First-principles data

r2SCAN+rVV10//rev-vdW-DF2 run on SiHCl3* dissociation to SiHCl2* + Cl* on the (112) face of Si-terminated tetragonal MoSi2 carrying 1.8 C6H6 per nm², slab area 1.65 × 10⁻¹⁴ cm² per cell (remark: not checked against measurements; an adsorbed state may be short-lived) finished: reaction energy (each species adsorbed separately) = -1.00 eV
r2SCAN+rVV10 run on bare C-type (bixbyite) Y2O3(111), etch step PF3(g) → F (on 3 Y) + PF2 (on 1 O and 1 Y) (PF3 breaking its P-F bond), simulation box with 1.94 nm² in-plane area (remark: not checked against measurements) finished: reaction energy (from the separated reactants to the product) = -3.02 eV
ωB97M-V//r2SCAN+rVV10 run on fivefold-coordinated site on ScF3(100), ligand transfer F* + AlCl(CH3)2 → Cl* + AlF(CH3)2, which hands Cl to a top Sc atom (originally bonded to 5 F; already with 2 Cl in place of as many F), periodic surface cell, 1.62 nm² in area (remark: not checked against measurements; other bonds change too) finished: reaction energy (from the separated reactants to the separated products) = -0.31 eV, reaction energy (from the separated reactants to the adsorbed products, before desorption) = -1.56 eV, desorption energy of the gaseous product = 1.26 eV
rev-vdW-DF2 run on dissociation of adsorbed SiCl3CH3 into SiCl2CH3* and Cl* on Si-terminated Mo5Si3(110) (remark: not checked against measurements) finished: reaction energy (each species adsorbed separately) = -1.37 eV